Simulation summary

We ran r2SCAN+rVV10 on recoil-free γ-ray resonance absorption by antimony-121 in La8Sb5Te (space group I-4, no. 82) and found that its average Mössbauer isomer shift (IS) referenced to InSb is 1.31 mm/s.
We ran r2SCAN+rVV10 on recoil-free γ-ray resonance absorption by antimony-121 in BaAuSb2 (space group Cmcm, no. 63) and found that its average Mössbauer isomer shift (IS) referenced to InSb is -1.08 mm/s.
We ran r2SCAN on the 121Sb Mössbauer spectrum of HfTiGe2Sb2 (space group P4mm) and found that its average Mössbauer isomer shift (IS) referenced to InSb is 0.21 mm/s.
We ran r2SCAN+rVV10 on recoil-free γ-ray resonance absorption by antimony-121 in CoSb2O3Cl2 (space group P-1, no. 2) and found that its average Mössbauer isomer shift (IS) referenced to InSb is -4.68 mm/s.
We ran r2SCAN on recoil-free γ-ray resonance absorption by antimony-121 in HfTiSbAs (space group P-6m2, no. 187) and found that its average Mössbauer isomer shift (IS) referenced to InSb is 1.40 mm/s.
When recoil-free γ-ray resonance absorption by antimony-121 in Ti10RhSb5 (space group I422, no. 97) is calculated with r2SCAN, the average Mössbauer isomer shift (IS) referenced to InSb is 2.37 mm/s.
We ran r2SCAN+rVV10 on recoil-free γ-ray resonance absorption by antimony-121 in Sb4Te3 (space group R-3m, no. 166) and found that its average Mössbauer isomer shift (IS) referenced to InSb is -4.40 mm/s.
We ran r2SCAN on recoil-free γ-ray resonance absorption by antimony-121 in Hf4NiCuSb2 (space group Pm, no. 6) and found that its average Mössbauer isomer shift (IS) referenced to InSb is 2.45 mm/s.
We ran r2SCAN on recoil-free γ-ray resonance absorption by antimony-121 in Zr10WSb5 (space group I422, no. 97) and found that its average Mössbauer isomer shift (IS) referenced to InSb is 2.30 mm/s.
We ran r2SCAN+rVV10 on the 121Sb Mössbauer spectrum of Sr2Ag3AuSb4 (space group P-4m2) and found that its average Mössbauer isomer shift (IS) referenced to InSb is -0.37 mm/s.
When recoil-free γ-ray resonance absorption by antimony-121 in VNiSb2 (space group Pnma, no. 62) is calculated with r2SCAN, the average Mössbauer isomer shift (IS) referenced to InSb is 0.38 mm/s.
We ran r2SCAN on recoil-free γ-ray resonance absorption by antimony-121 in Sc5GaSb3 (space group Pnma, no. 62) and found that its average Mössbauer isomer shift (IS) referenced to InSb is 1.48 mm/s.
When recoil-free γ-ray resonance absorption by antimony-121 in La6Sb3P2Se (space group C2/m, no. 12) is calculated with r2SCAN+rVV10, the average Mössbauer isomer shift (IS) referenced to InSb is 1.06 mm/s.
We ran r2SCAN on recoil-free γ-ray resonance absorption by antimony-121 in La2Fe4Sb5 (space group Cm, no. 8) and found that its average Mössbauer isomer shift (IS) referenced to InSb is 0.51 mm/s.
When recoil-free γ-ray resonance absorption by antimony-121 in NaCaSb (space group P-62m, no. 189) is calculated with r2SCAN+rVV10, the average Mössbauer isomer shift (IS) referenced to InSb is 1.51 mm/s.
When recoil-free γ-ray resonance absorption by antimony-121 in YSb2 (space group Pnma, no. 62) is calculated with r2SCAN+rVV10, the average Mössbauer isomer shift (IS) referenced to InSb is -0.48 mm/s.